Relaxed structures from a DFT study of these cases:
- a Ga vacancy with added 3 H near the interface of Al2O3 on GaN(0001)
- a Ga vacancy near the interface of Al2O3 on GaN(0001)

They can include metastable forms and reference structures, such as a clean host or a free molecule. Learned potentials proposed many of the starting structures, and made any amorphous part.

A periodic cell (Al52Ga74H7N75O79, charge +7, net moment 1 μB), relaxed in r2SCAN:
287
Lattice="11.4785 0 0 -0.4415 11.47 0 -0.3313 -0.3754 23.6772" pbc="T T T"
N 7.867 5.49 0.034
N 0.809 10.086 0.041
N 8.751 2.45 0.091
N 2.541 4.011 0.079
N 10.962 4.787 0.127
N 6.551 0.166 0.235
N 0.349 1.695 0.178
N 4.761 6.26 0.18
N 6.971 8.55 0.158
N 3.916 9.353 0.219
N 1.699 7.059 0.263
N 10.048 7.833 0.284
N 9.168 10.899 0.262
Ga 7.369 3.733 0.646
Ga 5.181 1.482 0.651
Ga 2.169 2.201 0.665
Ga 10.479 3.012 0.741
Ga 4.327 4.462 0.732
Ga 2.558 10.631 0.716
Ga 8.31 0.733 0.825
Ga 1.23 5.241 0.783
Ga 9.58 6.004 0.78
Ga 6.573 6.746 0.757
Ga 3.492 7.562 0.818
Ga 0.344 8.348 0.796
Ga 5.688 9.827 0.818
Ga 10.973 11.347 0.755
Ga 8.694 9.092 0.853
N 5.2 1.452 2.665
N 2.122 2.222 2.658
N 10.502 2.983 2.712
N 7.404 3.734 2.671
N 4.319 4.495 2.716
N 1.228 5.267 2.743
N 9.614 6.022 2.746
N 6.545 6.8 2.742
N 2.551 10.642 2.713
N 10.954 11.396 2.729
N 8.292 0.7 2.776
N 3.443 7.569 2.797
N 0.348 8.328 2.752
N 8.724 9.106 2.8
N 5.656 9.868 2.783
Ga 6.519 0.202 3.348
Ga 3.443 0.971 3.283
Ga 0.364 1.729 3.288
Ga 8.731 2.493 3.339
Ga 5.655 3.224 3.305
Ga 2.556 3.994 3.323
Ga 7.851 5.5 3.332
Ga 4.791 6.266 3.309
Ga 1.653 7.042 3.339
Ga 10.046 7.807 3.345
Ga 3.88 9.381 3.306
Ga 0.791 10.111 3.288
Ga 9.175 10.893 3.341
Ga 10.937 4.758 3.352
Ga 6.967 8.58 3.383
N 6.526 0.196 5.34
N 3.423 0.976 5.293
N 0.365 1.728 5.304
N 8.742 2.474 5.327
N 5.644 3.237 5.298
N 2.544 4.016 5.312
N 10.937 4.759 5.335
N 7.853 5.526 5.313
N 4.78 6.306 5.331
N 1.648 7.058 5.349
N 10.045 7.821 5.321
N 0.77 10.106 5.274
N 6.966 8.622 5.366
N 3.842 9.387 5.386
N 9.2 10.892 5.36
Ga -0.064 -0.055 5.744
Ga 3.427 7.561 5.692
Ga 2.491 10.686 5.776
Ga 8.305 0.696 5.94
Ga 5.191 1.467 5.912
Ga 2.112 2.251 5.935
Ga 10.5 2.978 5.935
Ga 7.411 3.748 5.917
Ga 4.317 4.505 5.886
Ga 1.209 5.263 5.945
Ga 9.613 6.038 5.934
Ga 6.565 6.819 5.91
Ga 0.312 8.346 5.918
Ga 5.637 9.894 5.934
Ga 8.753 9.102 5.955
N 8.362 0.635 7.932
N 5.141 1.436 7.899
N 2.106 2.298 7.936
N 10.523 2.915 7.93
N 7.411 3.737 7.893
N 4.316 4.539 7.862
N 1.176 5.276 7.944
N 9.616 6.045 7.915
N 6.585 6.861 7.889
N 0.261 8.315 7.861
N 8.751 9.123 7.949
N 5.522 9.915 7.939
N 2.157 10.729 7.913
N -0.118 11.243 8.014
N 3.354 7.611 8.136
N 0.875 10.463 8.3
Ga 4.888 6.253 8.42
Ga 3.721 9.509 8.434
Ga 6.523 0.223 8.511
Ga 8.731 2.451 8.513
Ga 5.632 3.245 8.476
Ga 2.567 4.083 8.541
Ga 7.869 5.526 8.525
Ga 1.484 7.065 8.518
Ga 6.946 8.668 8.5
Ga 3.386 1.077 8.608
Ga 10.874 4.743 8.555
Ga 10.037 7.817 8.61
Ga 9.252 10.841 8.625
Ga 0.414 1.787 8.653
H 3.473 7.457 9.143
H 2.425 8.933 10.223
N 5.581 3.303 10.403
N 4.837 6.414 10.396
N 3.324 9.393 10.425
N 6.474 0.331 10.458
N 8.706 2.48 10.459
N 2.57 4.094 10.51
N 10.81 4.741 10.537
N 7.834 5.526 10.496
N 7.017 8.723 10.465
N 3.331 0.982 10.568
N 0.338 1.693 10.628
N 1.413 7.068 10.553
N 10.058 7.771 10.593
N 9.274 10.936 10.578
Ga 7.348 3.735 11.043
H 2.325 7.042 10.999
Ga 8.295 0.76 11.148
Ga 10.414 2.967 11.141
Ga 4.357 4.618 11.073
Ga 1.098 5.199 11.063
Ga 6.643 6.859 11.078
Ga 5.128 1.581 11.157
Ga 2.095 2.344 11.229
Ga 8.853 9.145 11.159
Ga 6.068 10.139 11.243
Ga 9.519 6.002 11.321
Ga 4.123 7.897 11.281
O 0.661 10.111 11.396
Ga 2.432 10.816 11.432
Ga 0.192 8.227 11.547
Ga 11.294 0.045 11.552
H 8.187 0.417 12.654
O 7.253 3.331 12.839
O 6.609 7.464 12.805
O 5.25 9.98 12.831
O 4.842 1.823 12.942
O 4.794 4.753 12.891
O 1.006 5.16 12.873
O 1.764 2.587 13.034
O 10.296 2.97 13.048
O 3.937 7.566 12.989
O 9.177 8.989 12.992
O 8.975 6.128 13.147
O 2.563 10.963 13.303
O 0.217 7.878 13.407
O -0.077 0.124 13.551
Al 8.166 7.676 13.696
Al 5.564 3.248 13.757
Al 0.345 3.712 13.768
Al 8.619 2.878 13.891
Al 4.118 6.02 13.935
Al 5.372 8.354 13.958
Al 4.229 10.906 14.018
Al 0.831 6.367 14.236
Al 10.492 8.973 14.416
Al 1.104 11.208 14.355
Al 2.672 2.574 14.565
O 8.541 1.246 14.666
O 11.023 5.123 14.736
O 2.56 6.133 14.699
O 7.008 8.574 14.873
Al 10.114 0.435 14.954
O 4.088 3.574 14.997
Al 9.26 5.661 14.976
O 4.375 9.46 15.04
O 5.163 6.826 15.068
O 5.211 0.624 15.178
O 6.619 2.92 15.207
O 8.915 3.933 15.199
O 9.589 7.562 15.162
O 1.245 3.363 15.345
O 0.583 9.78 15.267
O 9.408 10.205 15.292
O 2.144 1.035 15.409
Al 6.929 1.142 15.598
O 7.541 5.868 15.74
Al 7.928 9.6 16.025
Al 6.537 7.253 16.222
O 10.782 1.392 16.29
O 0.76 6.498 16.317
Al 7.449 4.118 16.361
Al 2.502 6.521 16.435
O 7 10.989 16.426
Al -0.107 4.965 16.52
Al 0.962 2.034 16.674
O 2.573 8.26 16.748
Al 4.102 9.175 16.749
Al 4.333 3.971 16.753
Al 4.657 0.906 16.864
Al 0.985 9.149 16.918
O 9.813 5.743 16.978
O 7.955 8.219 17.131
Al 9.596 7.511 17.169
O 6.276 1.486 17.31
O 3.787 2.375 17.334
O 5.923 4.468 17.387
O 3.199 5.22 17.373
O 5.317 8.008 17.365
O 10.8 8.806 17.421
O 0.012 3.49 17.489
O 4.016 10.762 17.546
Al 9.848 2.362 17.719
O 8.607 3.655 17.729
Al 7.273 0.288 18.044
O 1.58 1.432 18.249
O 8.825 0.97 18.268
O 1.582 9.856 18.461
Al 9.105 5.166 18.704
O 9.714 7.178 19.01
Al 3.299 2.331 19.104
Al 5.077 7.65 19.102
Al 10.309 9.287 19.122
Al 5.893 4.616 19.24
Al 1.578 -0.042 19.259
O 2.131 3.715 19.346
O 1.643 6.656 19.304
O 8.709 10.073 19.314
O 5.997 10.802 19.262
O -0.582 10.989 19.266
O 10.6 2.142 19.371
Al 0.324 3.428 19.435
Al 2.91 5.343 19.378
O 4.636 5.984 19.398
O 3.761 8.809 19.402
O 10.753 4.92 19.457
Al 4.177 10.637 19.47
Al 9.917 0.482 19.598
O 3.47 0.576 19.633
O 4.817 3.249 19.683
O 7.566 5.133 19.668
Al 1.954 8.443 19.653
Al -0.201 6.645 19.835
O 6.515 8.062 19.94
Al 7.161 9.639 19.876
O 0.137 8.486 20.082
O 1.614 -0.309 21.14
O 9.302 0.625 21.309
O 6.749 2.078 21.306
O 0.528 3.565 21.326
O 3.014 5.171 21.3
O 4.02 10.591 21.367
O 3.381 2.288 21.507
Al 5.26 2.928 21.549
O 5.811 4.772 21.5
O 2.06 8.615 21.472
O 8.981 3.845 21.57
Al 7.619 5.115 21.633
O 10.802 6.305 21.565
O 7.271 9.73 21.637
Al 3.19 0.445 21.684
O 8.032 6.897 21.717
O 4.839 7.627 21.739
O 10.047 9.261 21.731
Al 0.489 9.567 21.766
Al 8.36 2.126 21.872
Al 2.231 3.654 21.868
Al 10.617 4.507 21.922
Al 6.645 8.048 21.891
Al 4.476 5.887 21.985
Al 3.676 8.973 22.04
Al 9.634 7.519 22.128
Al 8.783 10.487 22.109
H -0.001 1.311 22.832
H 6.255 -0.249 22.889
H 1.383 6.709 22.918
N 5.271 2.859 23.633
N 3.11 0.515 23.651

A periodic cell (Al52Ga74H7N75O79, charge +6), relaxed in r2SCAN:
287
Lattice="11.4785 0 0 -0.4415 11.47 0 -0.3313 -0.3754 23.6772" pbc="T T T"
N 7.867 5.488 0.036
N 8.753 2.449 0.096
N 2.541 4.004 0.077
N 10.963 4.782 0.134
N 0.813 10.08 0.065
N 6.557 0.165 0.24
N 0.349 1.688 0.192
N 4.765 6.257 0.171
N 6.977 8.548 0.162
N 3.926 9.358 0.221
N 1.701 7.053 0.258
N 10.051 7.826 0.289
N 9.174 10.899 0.268
Ga 5.187 1.482 0.657
Ga 2.174 2.199 0.671
Ga 7.367 3.731 0.651
Ga 4.327 4.466 0.737
Ga 2.572 10.626 0.721
Ga 8.314 0.732 0.835
Ga 10.477 3.009 0.751
Ga 1.235 5.233 0.787
Ga 9.576 5.996 0.784
Ga 6.569 6.745 0.765
Ga 3.5 7.561 0.809
Ga 0.347 8.331 0.8
Ga 5.694 9.825 0.83
Ga 10.973 11.343 0.765
Ga 8.695 9.091 0.858
N 5.204 1.452 2.665
N 2.123 2.22 2.657
N 10.501 2.979 2.718
N 7.4 3.73 2.671
N 4.317 4.503 2.716
N 1.228 5.26 2.739
N 9.605 6.011 2.746
N 6.535 6.801 2.742
N 2.554 10.636 2.744
N 8.297 0.698 2.783
N 3.445 7.571 2.763
N 0.348 8.31 2.779
N 8.723 9.108 2.803
N 5.657 9.868 2.785
N 10.963 11.385 2.768
Ga 0.798 10.091 3.202
Ga 3.449 0.981 3.289
Ga 0.37 1.739 3.305
Ga 5.648 3.231 3.312
Ga 2.561 3.992 3.333
Ga 7.832 5.5 3.338
Ga 4.773 6.283 3.346
Ga 10.023 7.793 3.338
Ga 3.89 9.353 3.345
Ga 6.519 0.199 3.359
Ga 8.727 2.494 3.351
Ga 10.939 4.759 3.359
Ga 1.694 7.023 3.352
Ga 6.961 8.577 3.398
Ga 9.17 10.89 3.371
N 6.523 0.204 5.342
N 3.431 1.006 5.283
N 0.369 1.757 5.296
N 8.737 2.48 5.335
N 5.635 3.251 5.296
N 2.55 4.008 5.316
N 10.932 4.77 5.341
N 7.815 5.525 5.31
N 4.747 6.334 5.324
N 1.679 7.014 5.317
N 9.989 7.79 5.309
N 6.964 8.623 5.372
N 3.853 9.387 5.352
N 9.2 10.902 5.374
N 0.764 10.066 5.455
Ga 11.379 0.021 5.835
Ga 2.598 10.724 5.803
Ga 5.204 1.489 5.923
Ga 10.492 2.996 5.946
Ga 7.394 3.751 5.931
Ga 4.319 4.538 5.905
Ga 9.56 6.003 5.943
Ga 6.521 6.821 5.939
Ga 3.416 7.588 5.945
Ga 0.263 8.11 5.88
Ga 8.29 0.705 5.961
Ga 2.116 2.257 5.955
Ga 1.222 5.242 5.967
Ga 8.739 9.11 5.973
Ga 5.633 9.896 5.959
H 0.788 9.948 6.474
N 8.349 0.66 7.947
N 5.161 1.464 7.9
N 10.509 2.951 7.936
N 7.397 3.745 7.896
N 4.306 4.571 7.866
N 9.559 6.014 7.911
N 6.525 6.867 7.904
N 3.364 7.647 7.921
N 0.252 8.146 7.866
N 5.54 9.929 7.934
N 2.151 10.77 7.893
N -0.136 11.342 7.906
N 2.1 2.268 7.952
N 1.192 5.278 7.962
N 8.777 9.135 7.954
H 0.445 9.074 8.218
Ga 8.717 2.478 8.543
Ga 5.622 3.29 8.493
Ga 2.578 4.071 8.545
Ga 7.799 5.54 8.547
Ga 4.752 6.36 8.484
Ga 6.946 8.663 8.519
N 0.957 10.838 8.489
Ga 6.514 0.228 8.561
Ga 10.877 4.782 8.571
Ga 1.655 7.045 8.597
Ga 9.982 7.75 8.611
Ga 3.803 9.384 8.601
Ga 3.449 1.129 8.659
Ga 0.385 1.858 8.7
Ga 9.205 10.871 8.66
H 0.726 10.282 10.129
N 5.59 3.302 10.418
N 4.742 6.394 10.41
N 6.466 0.293 10.507
N 8.707 2.498 10.479
N 2.579 4.057 10.504
N 10.845 4.807 10.547
N 7.777 5.573 10.511
N 6.991 8.739 10.456
N 3.779 9.457 10.532
N 3.358 0.987 10.585
N 1.65 7.121 10.595
N 10.043 7.795 10.576
N 9.274 10.938 10.6
N 0.327 1.735 10.654
Ga 1.191 5.267 11.027
Ga 6.488 6.917 11.047
Ga 7.347 3.769 11.052
Ga 4.362 4.622 11.075
Ga 3.459 7.629 11.137
Ga 5.641 9.971 11.087
O 0.726 10.146 11.133
Ga 8.236 0.742 11.175
Ga 5.164 1.589 11.189
Ga 2.111 2.332 11.246
Ga 10.408 3.034 11.162
Ga 8.768 9.15 11.164
Ga 9.475 6.026 11.305
Ga 0.239 8.099 11.431
Ga 2.666 10.744 11.378
Ga 11.225 0.14 11.585
H 8.347 0.581 12.697
O 1.008 5.125 12.839
O 6.581 7.426 12.797
O 7.247 3.374 12.854
O 4.716 4.77 12.919
O 3.879 7.56 12.915
O 5.36 10.036 12.907
O 4.788 1.896 12.957
O 1.768 2.563 13.04
O 9.151 8.963 12.987
O 10.317 2.994 13.078
O 9.011 6.136 13.157
O 0.221 7.905 13.311
O 2.577 10.904 13.254
O -0.042 0.056 13.511
Al 8.116 7.656 13.661
Al 5.547 3.303 13.767
Al 0.385 3.701 13.801
Al 8.616 2.899 13.899
Al 4.024 6.084 13.917
Al 5.328 8.362 13.855
Al 4.258 10.867 14.022
Al 0.826 6.38 14.074
Al 1.148 11.149 14.344
Al 10.467 8.97 14.374
Al 2.725 2.517 14.538
O 8.558 1.274 14.704
O -0.365 5.205 14.815
O 2.454 6.175 14.757
O 6.992 8.552 14.855
Al 10.112 0.428 14.955
O 4.096 3.557 15.025
Al 9.284 5.693 14.977
O 5.108 6.839 15.043
O 4.338 9.43 15.035
O 5.208 0.621 15.166
O 6.642 2.932 15.2
O 8.961 3.962 15.196
O 9.64 7.563 15.18
O 0.582 9.729 15.247
O 1.293 3.298 15.337
O 9.395 10.203 15.258
O 2.193 0.974 15.392
Al 6.925 1.146 15.586
O 7.523 5.873 15.688
Al 7.912 9.586 15.987
Al 6.502 7.253 16.167
O 10.811 1.362 16.28
Al 7.465 4.133 16.342
O 6.999 10.982 16.405
Al 2.447 6.505 16.51
Al -0.146 5.021 16.626
Al 0.985 2.024 16.657
O 0.738 6.498 16.734
Al 4.095 9.155 16.734
Al 4.344 3.965 16.761
O 2.57 8.252 16.765
Al 4.654 0.891 16.851
Al 0.969 9.111 16.928
O 9.731 5.757 17.006
O 7.947 8.223 17.115
Al 9.597 7.543 17.18
O 6.275 1.474 17.3
O 3.796 2.363 17.342
O 5.94 4.464 17.389
O 3.229 5.214 17.404
O 5.316 7.997 17.361
O 10.768 8.873 17.424
O 0 3.472 17.473
O 4.022 10.747 17.543
Al 9.861 2.34 17.702
O 8.607 3.625 17.718
Al 7.28 0.275 18.02
O 1.583 1.42 18.242
O 8.838 0.948 18.253
O 1.586 9.842 18.469
Al 9.089 5.128 18.693
O 9.747 7.25 19.031
Al 3.299 2.321 19.097
Al 5.091 7.648 19.093
Al 10.306 9.27 19.145
Al 5.899 4.611 19.236
Al 1.579 -0.055 19.258
O 6.004 10.806 19.257
O -0.577 10.982 19.298
O 10.595 2.139 19.369
Al 0.32 3.426 19.425
O 2.129 3.703 19.352
O 10.758 4.934 19.417
Al 2.928 5.33 19.391
O 4.655 5.984 19.422
O 1.682 6.652 19.395
O 3.778 8.807 19.423
O 8.715 10.084 19.356
Al 4.184 10.634 19.46
Al 9.917 0.472 19.601
O 3.471 0.569 19.635
O 4.814 3.25 19.686
O 7.574 5.125 19.671
Al 1.974 8.442 19.674
Al -0.178 6.652 19.828
O 6.522 8.065 19.945
Al 7.159 9.646 19.885
O 0.161 8.497 20.108
O 1.622 -0.308 21.153
O 9.307 0.628 21.319
O 6.752 2.078 21.312
O 0.525 3.57 21.321
O 3.037 5.144 21.309
O 4.038 10.599 21.369
O 3.386 2.278 21.515
O 5.824 4.765 21.505
O 2.077 8.629 21.496
Al 5.261 2.927 21.552
O 8.987 3.843 21.572
Al 7.625 5.112 21.641
O 10.802 6.293 21.558
O 7.269 9.733 21.649
Al 3.2 0.44 21.686
O 8.036 6.894 21.721
O 10.053 9.256 21.748
O 4.85 7.626 21.751
Al 0.499 9.565 21.769
Al 8.363 2.123 21.877
Al 2.232 3.643 21.866
Al 10.62 4.503 21.935
Al 6.651 8.047 21.896
Al 4.49 5.883 21.98
Al 3.696 8.98 22.042
Al 9.641 7.512 22.128
Al 8.787 10.485 22.11
H -0.005 1.296 22.847
H 6.261 -0.252 22.895
H 1.376 6.703 22.914
N 5.27 2.859 23.635
N 3.115 0.511 23.66

A periodic cell (Al52Ga74H7N75O79, charge +6), relaxed in r2SCAN:
287
Lattice="11.4785 0 0 -0.4415 11.47 0 -0.3313 -0.3754 23.6772" pbc="T T T"
N 0.818 10.109 0.046
N 8.758 2.468 0.103
N 2.545 4.031 0.086
N 10.968 4.81 0.15
N 7.876 5.51 0.052
N 6.559 0.182 0.245
N 0.355 1.729 0.164
N 4.768 6.278 0.187
N 6.985 8.563 0.172
N 3.937 9.368 0.213
N 1.704 7.079 0.266
N 10.06 7.85 0.293
N 9.166 10.912 0.256
Ga 5.192 1.502 0.657
Ga 2.178 2.22 0.67
Ga 7.374 3.751 0.66
Ga 4.332 4.486 0.747
Ga 2.59 10.653 0.693
Ga 10.968 11.383 0.721
Ga 8.318 0.748 0.836
Ga 10.483 3.034 0.757
Ga 1.24 5.264 0.803
Ga 9.585 6.026 0.803
Ga 6.573 6.764 0.778
Ga 3.499 7.583 0.825
Ga 0.355 8.368 0.806
Ga 5.699 9.841 0.834
Ga 8.706 9.107 0.869
N 11.383 -0.02 2.686
N 5.221 1.479 2.667
N 2.129 2.244 2.659
N 10.506 3.014 2.724
N 7.413 3.755 2.68
N 4.324 4.522 2.726
N 2.601 10.68 2.674
N 8.305 0.716 2.786
N 1.235 5.3 2.761
N 9.621 6.052 2.771
N 6.539 6.818 2.756
N 3.44 7.593 2.785
N 0.367 8.383 2.773
N 8.742 9.122 2.82
N 5.668 9.881 2.795
Ga 0.822 10.211 3.156
Ga 3.466 1.002 3.283
Ga 0.369 1.76 3.301
Ga 5.661 3.252 3.318
Ga 2.565 4.017 3.334
Ga 7.846 5.524 3.345
Ga 3.887 9.384 3.338
Ga 6.528 0.215 3.357
Ga 8.736 2.512 3.352
Ga 10.946 4.785 3.372
Ga 4.773 6.303 3.354
Ga 1.67 7.08 3.374
Ga 10.074 7.835 3.368
Ga 6.977 8.592 3.404
Ga 9.193 10.913 3.356
H 0.749 9.298 5.127
N 0.854 10.303 5.153
N 6.537 0.206 5.347
N 3.454 1.012 5.285
N 0.371 1.742 5.302
N 8.748 2.484 5.339
N 5.648 3.257 5.306
N 2.559 4.011 5.321
N 7.817 5.529 5.322
N 4.746 6.336 5.335
N 10.938 4.773 5.36
N 1.648 7.05 5.359
N 10.03 7.8 5.355
N 6.977 8.621 5.384
N 3.85 9.392 5.367
N 9.219 10.893 5.372
Ga -0.067 -0.023 5.834
Ga 2.579 10.729 5.81
Ga 5.213 1.49 5.921
Ga 2.123 2.25 5.941
Ga 7.405 3.749 5.939
Ga 4.328 4.536 5.913
Ga 6.521 6.822 5.949
Ga 5.641 9.897 5.941
Ga 8.313 0.701 5.953
Ga 10.508 2.986 5.951
Ga 1.235 5.227 5.981
Ga 9.551 5.992 5.965
Ga 3.41 7.585 5.953
Ga 8.754 9.109 5.988
Ga 0.2 7.885 6.238
N 8.365 0.647 7.944
N 5.162 1.445 7.907
N 2.107 2.257 7.947
N 10.522 2.938 7.944
N 7.41 3.738 7.909
N 4.314 4.55 7.879
N 9.58 6.027 7.94
N 6.532 6.851 7.92
N 3.376 7.605 7.93
N 5.56 9.915 7.941
N 2.167 10.735 7.855
N -0.161 11.301 7.881
N 1.202 5.275 7.98
N 0.298 8.242 8.041
N 8.779 9.112 7.969
N 0.912 10.627 8.3
Ga 6.531 0.219 8.535
Ga 8.733 2.466 8.54
Ga 5.63 3.272 8.496
Ga 4.761 6.337 8.491
Ga 6.965 8.642 8.513
Ga 3.822 9.362 8.498
Ga 3.434 1.096 8.643
Ga 2.581 4.062 8.557
Ga 10.887 4.772 8.587
Ga 7.82 5.536 8.565
Ga 9.227 10.844 8.644
Ga 0.399 1.824 8.684
Ga 1.643 7.061 8.652
Ga 10.043 7.781 8.676
H 0.776 10.116 9.182
H 2.394 9.067 10.111
N 5.596 3.272 10.424
N 4.763 6.367 10.425
N 3.333 9.358 10.415
N 6.478 0.287 10.483
N 8.717 2.484 10.483
N 2.577 4.046 10.518
N 7.789 5.553 10.531
N 7.026 8.704 10.464
N 3.348 0.968 10.584
N 0.335 1.69 10.645
N 10.842 4.772 10.564
N 10.068 7.762 10.633
N 9.277 10.921 10.59
N 1.638 7.079 10.656
Ga 7.353 3.748 11.06
Ga 4.366 4.585 11.081
Ga 1.172 5.247 11.057
Ga 6.502 6.882 11.078
Ga 8.288 0.743 11.168
Ga 5.152 1.557 11.18
Ga 2.099 2.323 11.248
Ga 10.428 2.992 11.168
Ga 3.451 7.519 11.184
Ga 8.834 9.127 11.176
Ga 5.955 10.042 11.201
Ga 9.493 6.007 11.335
O 0.681 10.109 11.271
Ga 2.489 10.782 11.433
Ga 0.267 8.177 11.482
Ga 11.296 0.034 11.555
H 8.245 0.481 12.684
O 6.581 7.447 12.809
O 5.255 10.001 12.845
O 7.25 3.351 12.86
O 4.727 4.732 12.926
O 1.005 5.108 12.869
O 3.886 7.522 12.94
O 4.848 1.813 12.964
O 9.142 8.975 13.01
O 1.773 2.55 13.051
O 10.309 2.987 13.082
O 8.991 6.129 13.177
O 2.557 10.945 13.299
O 0.208 7.883 13.365
O -0.065 0.083 13.545
Al 8.121 7.66 13.689
Al 5.552 3.259 13.772
Al 0.366 3.694 13.814
Al 8.618 2.895 13.91
Al 4.034 6.036 13.942
Al 5.307 8.337 13.878
Al 4.235 10.908 14.017
Al 0.822 6.367 14.112
Al 10.47 8.967 14.399
Al 1.112 11.168 14.369
Al 2.692 2.52 14.572
O 8.549 1.263 14.692
O -0.387 5.191 14.824
O 2.465 6.148 14.765
O 6.975 8.563 14.867
Al 10.112 0.428 14.956
O 4.089 3.538 15.027
Al 9.273 5.689 14.992
O 4.346 9.45 15.021
O 5.107 6.827 15.057
O 5.209 0.621 15.19
O 6.636 2.927 15.213
O 8.948 3.956 15.21
O 9.609 7.566 15.191
O 0.573 9.738 15.267
O 9.39 10.203 15.28
O 2.166 0.985 15.428
O 1.271 3.306 15.352
Al 6.927 1.146 15.603
O 7.517 5.874 15.704
Al 7.907 9.591 16.003
Al 6.501 7.256 16.186
O 10.791 1.374 16.293
Al 7.457 4.133 16.355
O 6.997 10.989 16.421
Al 2.452 6.512 16.51
Al -0.148 5.025 16.632
Al 0.966 2.025 16.678
O 0.736 6.512 16.686
Al 4.094 9.169 16.726
Al 4.338 3.963 16.769
O 2.573 8.261 16.757
Al 4.653 0.899 16.873
Al 0.966 9.112 16.936
O 9.732 5.763 17.015
O 7.935 8.225 17.128
Al 9.585 7.547 17.193
O 6.275 1.482 17.317
O 3.792 2.369 17.361
O 5.933 4.469 17.394
O 3.223 5.216 17.404
O 5.307 8.009 17.36
O 10.765 8.867 17.435
O -0.005 3.481 17.487
O 4.019 10.751 17.548
Al 9.853 2.353 17.715
O 8.6 3.638 17.733
Al 7.279 0.282 18.037
O 8.833 0.962 18.266
O 1.571 1.435 18.262
O 1.584 9.849 18.471
Al 9.089 5.142 18.707
O 9.737 7.25 19.041
Al 3.303 2.337 19.124
Al 5.087 7.657 19.096
Al 5.9 4.626 19.241
Al 10.301 9.278 19.154
Al 1.576 -0.047 19.262
O 5.999 10.808 19.262
O -0.582 10.989 19.302
O 10.59 2.152 19.382
Al 0.32 3.435 19.437
O 2.129 3.719 19.361
O 10.76 4.945 19.423
Al 2.927 5.343 19.397
O 4.653 5.993 19.416
O 1.677 6.662 19.381
O 3.775 8.814 19.429
O 8.708 10.092 19.35
Al 4.182 10.639 19.466
Al 9.915 0.484 19.607
O 3.477 0.58 19.635
O 4.822 3.266 19.696
O 7.572 5.137 19.68
Al 1.972 8.45 19.676
Al -0.182 6.661 19.836
O 6.524 8.064 19.942
Al 7.156 9.645 19.882
O 0.159 8.503 20.109
O 1.626 -0.297 21.147
O 9.3 0.639 21.32
O 6.756 2.097 21.319
O 0.525 3.586 21.332
O 3.037 5.167 21.314
O 4.037 10.609 21.37
O 3.381 2.3 21.502
O 5.825 4.785 21.518
O 2.078 8.636 21.494
Al 5.266 2.948 21.561
O 8.992 3.861 21.582
O 10.804 6.308 21.565
O 7.259 9.74 21.644
Al 3.203 0.457 21.68
Al 7.627 5.128 21.652
O 8.04 6.908 21.728
O 10.047 9.269 21.736
O 4.856 7.635 21.751
Al 0.501 9.579 21.768
Al 8.367 2.139 21.884
Al 2.232 3.665 21.875
Al 6.653 8.056 21.904
Al 10.623 4.522 21.951
Al 4.49 5.899 21.997
Al 3.7 8.988 22.038
Al 9.644 7.528 22.134
Al 8.776 10.493 22.104
H 0.007 1.368 22.818
H 6.264 -0.239 22.9
H 1.383 6.726 22.922
N 3.124 0.542 23.643
N 5.276 2.881 23.64
